{"compound": "monoclinic Y₃Ga₃V₂O₁₂", "space_group": "C2/c", "method": "r2SCAN+U", "electrons per atom (filled shells, Y 4d)": 1.1, "band centre from the valence band top (filled shells, Y 4d) [eV]": -4.55, "electrons per atom (filled shells, Ga 4s)": 0.5, "band centre from the valence band top (filled shells, Ga 4s) [eV]": -7.18, "electrons per atom (filled shells, Ga 4p)": 0.8, "band centre from the valence band top (filled shells, Ga 4p) [eV]": -5.17}
{"compound": "monoclinic PbSnAt₄", "space_group": "P2/m", "method": "r2SCAN shifted to the HSE06 gap+SOC", "computed onset above band gap [eV]": 0.10, "onset of direct absorption at 10 per μm [eV]": 1.67, "direct absorption at 589 nm [per μm]": 22, "efficiency of an ideal solar cell 0.5 μm thick by direct absorption [%]": 25.1}
{"compound": "rhombohedral ordered Bi₂Te₁.₅Se₁.₅", "space_group": "R3m", "method": "r2SCAN+rVV10", "distance to the next valence band [eV]": 0.22}
{"compound": "Sr2LaRh4Sn3", "space_group": "P-4m2", "method": "r²SCAN", "electrons per atom (filled shells, Sn 5s)": 1.4, "band centre from the Fermi level (filled shells, Sn 5s) [eV]": -7.81, "electrons per atom (filled shells, Sn 5p)": 2.9, "band centre from the Fermi level (filled shells, Sn 5p) [eV]": -2.85}
{"compound": "orthorhombic CuSi", "space_group": "Immm", "method": "r²SCAN", "remark": "metallic, and in good metals electrons carry most of the heat", "electronic thermal conductivity by Wiedemann Franz at 300 K [W/(m K)]": 98, "bulk over shear modulus": 2.19, "longitudinal sound speed [km/s]": 6.04, "transverse sound speed [km/s]": 3.22, "mean sound speed [km/s]": 3.59, "Debye temperature [K]": 446, "minimum lattice thermal conductivity [W/(m K)]": 1.2}
{"compound": "monoclinic Sr₂TbPaP₄", "space_group": "P2/m", "method": "r2SCAN+rVV10", "volume [Å³ per atom]": 25.7}
{"compound": "tetragonal SrMg₂InGa", "space_group": "I4mm", "method": "r²SCAN", "electrons per atom (filled shells, Ga 4p)": 3.4, "band centre from the Fermi level (filled shells, Ga 4p) [eV]": -1.60}
{"compound": "AuSnGeAs", "space_group": "R3m", "method": "r2SCAN+rVV10", "field gradient Vzz (Sn) [×10²¹ V/m²]": 3.79, "field gradient's asymmetry (Sn)": 0.00, "field gradient Vzz (Ge) [×10²¹ V/m²]": -10.5, "field gradient's asymmetry (Ge)": 0.00, "quadrupole coupling size (Ge) [MHz]": 49.7, "highest NQR line (Ge) [MHz]": 8.29}
{"compound": "monoclinic Yb₄O₄Se₃", "space_group": "C2/m", "method": "r²SCAN", "electrons per atom (filled shells, Se 4p)": 4.3, "band centre from the Fermi level (filled shells, Se 4p) [eV]": -2.68}
{"compound": "Rb3NiO2", "space_group": "P42/mnm", "method": "r2SCAN+rVV10", "quadrupole coupling size (O) [MHz]": 2.63, "highest NQR line (O) [MHz]": 0.775}
{"compound": "monoclinic K₂HfCl₂F₄", "space_group": "C2/m", "method": "r²SCAN", "volume [Å³ per atom]": 20.4}
{"compound": "cubic Pr₅Ru₃Al₂", "space_group": "I2₁3", "method": "r²SCAN", "states at the Fermi level [per eV per atom]": 0.61}
{"compound": "hexagonal SrMg₆Ag₄", "space_group": "P-6m2", "method": "r²SCAN", "mean Bader charge (Sr) [e]": 1.36, "mean Bader charge (Mg) [e]": 1.36, "mean Bader charge (Ag) [e]": -2.39}
{"compound": "hexagonal LaRh₆Sn₃Si", "space_group": "P-6m2", "method": "r²SCAN", "electrons per atom (filled shells, La 5d)": 2.2, "band centre from the Fermi level (filled shells, La 5d) [eV]": -2.66, "electrons per atom (filled shells, La 4f)": 0.2, "band centre from the Fermi level (filled shells, La 4f) [eV]": -1.66, "electrons per atom (filled shells, Rh 4d)": 8.4, "band centre from the Fermi level (filled shells, Rh 4d) [eV]": -2.40}
{"compound": "MnAs2Te4", "space_group": "C2/m", "method": "r2SCAN+rVV10", "distance to the next valence band of its spin [eV]": 0.05}
{"compound": "Sn5(BF4)F9", "space_group": "P21/c", "method": "r2SCAN+rVV10", "electron mass within layers [m_e]": 4.0, "electron density of states mass [m_e]": 6.5, "effective density of conduction states at 300 K [per cm³]": 4.1e+20, "distance to the next conduction band [eV]": 0.00, "hole mass [m_e]": 18, "hole mass within layers [m_e]": 29}
{"compound": "orthorhombic CaNi₂AsN", "space_group": "Cmcm", "method": "r²SCAN", "states at the Fermi level [per eV per atom]": 0.52}
{"compound": "Sc2RuSi2", "space_group": "P4/mbm", "method": "r²SCAN", "density [g/cm³]": 4.98}
{"compound": "monoclinic Sr₃Cu₂Ga₄", "space_group": "C2/m", "method": "r²SCAN", "interband ε2 (3 eV)": 8.3, "interband ε2 (5 eV)": 4.2}
{"compound": "orthorhombic KLaPaS₄", "space_group": "Imma", "method": "r2SCAN+rVV10", "effective density of valence states at 300 K [per cm³]": 5.1e+20, "distance to the next valence band of its spin [eV]": 0.00, "distance to the valence top of the other spin [eV]": 2.21}
{"compound": "orthorhombic AmICl", "space_group": "Pnma", "method": "r2SCAN+rVV10", "net magnetic moment [μB per atom]": 2.33}
{"compound": "triclinic RbSiS₃", "space_group": "P-1", "method": "r2SCAN+rVV10", "mean electron effective mass [electron masses]": 0.88}
{"compound": "monoclinic C₁₂H₁₀O₂PbS₂", "space_group": "P2₁/c", "method": "r2SCAN+rVV10", "hole mass (along b) [m_e]": 0.89, "hole mass (along c) [m_e]": 1.4, "hole mass (normal to the bc plane) [m_e]": 38}
{"compound": "triclinic NiFe₅(PO₄)₆", "space_group": "P1", "method": "r2SCAN+U", "electrons per atom (filled shells, Ni 3d)": 8.0, "band centre from the valence band top (filled shells, Ni 3d) [eV]": -3.46, "electrons per atom (filled shells, Fe 3d)": 5.6, "band centre from the valence band top (filled shells, Fe 3d) [eV]": -6.04, "electrons per atom (filled shells, P 3p)": 1.0, "band centre from the valence band top (filled shells, P 3p) [eV]": -5.20}